1. Ru2NiCu (P2/m), neutral Ni_Cu, 32 atoms/cell: WC density of states within about 0.4 eV of the Fermi level 1.299 states/eV per atom
2. Ti3NbIr4Co4 (Imm2): PBEsol volume 13.0 Å³/atom
3. Ca2MgNi2 (100) (Immm), 8.3 Å thick: HSE06 work function 2.99 eV
4. TiNiCu2 (001) (P4/nmm), 10.4 Å thick: LDA (remark: doubtful: it includes the strain energy of another functional's geometry) surface energy 2.49 J/m2
5. K3RbAuBr2Cl (Pm): r²SCAN formation energy -1.65 eV/atom
6. Y3CuAl3Ge2 (10-10) (P-62m), 12.0 Å thick: HSE06 (remark: doubtful: it includes the strain energy of another functional's geometry) surface energy 1.17 J/m2
7. BaFeCoP2 (I-4m2), neutral Co_Fe, 25 atoms/cell: HSE06 density of states within about 0.4 eV of the Fermi level 0.322 states/eV per atom
8. Sr2HfTe4 (Pbam): r²SCAN hole mass (harmonic mean over directions) 0.395 m_e
9. PbCd3Se2TeS (Fmm2): HSE06 mean distance from S to its 4 nearest neighbours 2.645 Å
10. Al6B2N2AsP5 (P1): HSE06 calculated band gap 0.90 eV
11. Cd5Hg2ZnS8 (P1), neutral Hg_Cd (site 4 of 5), 32 atoms/cell: HISS calculated widest gap near the Fermi level 2.087 eV, calculated gap between filled and empty levels 2.087 eV
12. beta-MgMoO4 (C2/m), Cr_Mg (site 1 of 2), on 1 of 4 sublattice sites: r²SCAN0 calculated gap between filled and empty levels 2.946 eV, net spin moment of the cell 4 μB, largest spin moment on one atom 3.321 μB
13. LaCu2F6 (010) (C2/m), 8.1 Å thick: r²SCAN surface energy 0.44 J/m2
14. Ti5Pt5Ge2Si3 (Imm2), neutral Ge_Si (site 2 of 2), 30-atom supercell, referenced to the pure elements: MACE-MPA-0 (machine-learned potential) formation energy 0.27 eV
15. Mg3V2O8 (Cmce), Hf substituting for V, 1 in 4: optB86b-vdW+U net spin moment of the cell 1 μB, largest spin moment on one atom 0.259 μB
16. AgBSe2 (110) (I-42d), 8.0 Å thick: TM electron affinity 3.63 eV